fifth intermediate in the aqueous oxidation of the Ge-Si bond of Ge(OH)3-SiH3 (a cluster model of SiGe) by peracetic acid with HF, 3 further explicit waters, etchant at 1 mol/L, its parts already together, multistep oxidation; at this point: with the bond broken and nothing in its place by ωB97M-V/SMD//B3LYP-D4 → intrinsic atomic orbital charge on the central Ge 0.88 e, intrinsic atomic orbital charge on the leaving Si 1.07 e